With r2SCAN+rVV10 on rescaled rev-vdW-DF2 geometries, we obtain for Si in place of one Ti atom 3.8 Å below the Si/Ti-terminated Ti5Si3(0001) surface (remark: the same calculation in rev-vdW-DF2 missed its lab check on pure metals; the slab may have a lower magnetic state) a substitution energy E$_{sub}$ (Si on the Ti site, elemental solid reference states) of 1.83 eV.
With rev-vdW-DF2, we obtain for the sublimation Ga2(C8H18As)2(Et)4(s) → Ga2(C8H18As)2(Et)4(g) (C8H18As has SMILES CC(C)(C)[As-]C(C)(C)C) (molecular solid, P2/c, 2 f.u. per primitive cell, assumed isostructural with the indium analogue) (remark: this method missed its lab check on differences between like compounds; this functional's sublimation energies depend on the pseudopotentials) a static sublimation energy without vibrational contributions of 152.3 kJ/mol, a heat of sublimation at 298 K of 149.4 kJ/mol, an E$_{coh}$ (relative to isolated molecules at the in-crystal geometry) of 162.6 kJ/mol and a monomer relaxation energy E(optimized) − E(crystal geometry) of -10.3 kJ/mol.